Simulation summary

| Compound | Symmetry | System | observed | Method | Remark | Result |
|---|---|---|---|---|---|---|
| intermetallic SrPt2Zn3 | #191 | La_Sr center, 1 in 6 | - | HSE12 | - | density of states within about 0.4 eV of the Fermi level 0.308 states/eV per atom |
| Ta5Mo4Pt | P4/mmm | - | - | DFT (PBEsol) | - | density of states within about 0.2 eV of the Fermi level 0.753 states/eV per atom |
| lanthanum aluminum oxide (La3AlO) | #63 | Y_La center (15-fold site), 1 in 18 | - | hybrid DFT (HSE06) | - | substitution energy -0.2 eV |
| Cs3SO4F | #215 | Se_F center, 1 in 4 | - | DFT-LDA | doubtful: it includes the strain energy of another functional's geometry | substitution energy 6.4 eV |
| vanadium chromium manganese germanide (VCrMnGe) | #216 | (110) slab, 8.1 Å film | - | DFT (r2SCAN) | doubtful | mean distance to the nearest neighbour 2.515 Å; distance between the film's outermost nuclei 6.800 Å; shortest distance between two atoms 2.505 Å |
| CoSn2 | I4/mcm | Nb substituting for Sn, 25% Nb | - | PBEsol+DMFT | - | largest lasting moment of a d shell in the paramagnet 0.178 μB; largest instantaneous moment of a d shell 1.726 μB |
| Bi2C3N6 | #167 | - | - | hybrid DFT (HSE06) | - | calculated band gap 3.0 eV |
| beryllium antimonide (BeSb2) | #15 | - | - | DFT (r2SCAN) | - | lattice constant a 11.93 Å; lattice constant b 11.93 Å; lattice constant c 9.312 Å; β of the conventional cell 108.6 ° |
| BP | P42/mnm | - | BP (F-43m): Poisson's ratio 0.19, Debye temperature 985 K; BP (sphalerite, F-43m): microindentation hardness 37 GPa (low-temperature form) | DFT (r2SCAN) | - | elastic constant C44 145.7 GPa; Poisson's ratio (Hill average) 0.167; Vickers hardness (empirical estimate) 20.17 GPa; longitudinal speed of sound in a polycrystal 10.88 km/s; transverse speed of sound in a polycrystal 6.875 km/s; elastic Debye temperature 976.3 K |
| intermetallic CaAg2In2 | #69 | Ga_In center (5-fold site), 1 in 12 | - | DFT (PBEsol) | - | substitution energy -0.2 eV |
| PdSiSe3 | #12 | - | - | r2SCANh | - | onset of strong absorption (10 per μm) 2.356 eV; reflectance at 589 nm 30.95 %; refractive index at 589 nm 3.506; extinction coefficient at 589 nm 0.086; refractive index at 193 nm 2.251; extinction coefficient at 193 nm 1.825 |
| InV4C2Sb | #187 | Zr_V center (site 2 of 2), 1 in 16 | - | r2SCAN-L | doubtful: it includes the strain energy of another functional's geometry | substitution energy -0.5 eV |
| intermetallic La3Rh2In3 | #12 | (010) slab, 11.9 Å film | - | DFT (r2SCAN) | - | work function 3.4 eV |
| ordered Zr0.5Ti0.5Se1.25S0.75 | #8 | - | - | rev-vdW-DF2 | - | energy of mixing from ZrTiSe4 and ZrTiS4 in the P2/m structure -3.957 meV/atom |
| AgC2N2H4S | #2 | neutral V_H center (site 1 of 4), 60-atom cell | - | DFT-LDA | - | net spin moment of the cell 1 μB; largest spin moment on one atom 0.381 μB |
| ordered Zn0.5Cd0.5WSe4 | #3 | - | - | hybrid DFT (HSE06) | - | calculated band gap 0.0 eV |
| cesium calcium cadmium telluride (Cs2CaCd2Te4) | #2 | - | - | DFT (r2SCAN) | - | lattice constant a 4.655 Å; lattice constant b 9.013 Å; lattice constant c 9.069 Å |
| silver cadmium aluminum telluride (AgCdAlTe3) | #8 | (010) slab, 8.9 Å film | - | HISS+SOC | - | electron affinity 3.4 eV |
| scandium ruthenium nickel silicide (ScRuNiSi2) | #119 | (100) slab, 11.5 Å film | - | HSE12s | - | work function 4.5 eV |
| ordered NiS0.5Se1.5 | #12 | - | - | r2SCAN+D3(BJ) | - | formation energy -0.4 eV per atom |
| VPO4F | P-1 | neutral P-on-V antisite (site 2 of 2), 28-atom cell | - | DFT (r2SCAN) | - | mean outward shift of the defect site's first shell of neighbours -0.215 Å; largest shift of a host atom 0.292 Å |
| potassium barium cadmium telluride (K2BaCd2Te4) | #12 | (010) slab, 6.9 Å film | - | HISS | - | calculated smallest direct gap 0.740 eV |
| Ga6PAs5 | P31m | neutral Ga vacancy (site 3 of 3), 36-atom cell | - | DFT (PBEsol) | - | calculated widest gap near the Fermi level 0.549 eV; calculated gap between filled and empty levels 0.000 eV |
| PtY4Se2S | #10 | neutral V_Pt center, 32-atom cell, from the pure elements | - | PET-OMAD-S (machine-learned potential) | - | formation energy 2.3 eV |
| barium rhodium tin arsenide (BaRh2SnAs) | #107 | Sb_As center, 1 in 5 | - | r2SCAN+SOC | - | density of states within about 0.4 eV of the Fermi level 0.488 states/eV per atom |
| ordered Si0.5Ge0.25Sn0.25 | #40 | - | - | DFT (r2SCAN) | - | lattice constant a 4.047 Å; lattice constant b 11.61 Å; lattice constant c 8.234 Å; density 4.247 g/cm³; mean distance to the nearest neighbour 2.459 Å; shortest distance between two atoms other than H 2.435 Å |
| thallium zirconium selenide (Tl2ZrSe3) | #11 | - | - | DFT (r2SCAN) | - | formation energy -1.1 eV per atom |
| AgCuC8N6 | #8 | - | - | HSE06+D3 | - | volume 15 Å³ per atom |
| intermetallic FeCo2Pt | #99 | (110) slab, 7.4 Å film | - | DFT (PBEsol) | - | density of states within about 0.2 eV of the Fermi level 1.076 states/eV per atom; spin polarisation near the Fermi level -55.82 %; largest spin moment on one atom 2.963 μB |
| TaMo | P4/nmm | (100) surface, 6.4 Å film | - | hybrid DFT (HSE06) | - | calculated band gap 0.0 eV |
| iridium nickel selenide (IrNi3Se8) | #164 | two-dimensional structure, 1 layer | - | MS-PBEl | - | work function 5.2 eV |
| intermetallic ZrNbMn2 | #123 | (110) slab, 8.7 Å film | - | DFT-LDA | - | net magnetic moment 0.4 μB per atom |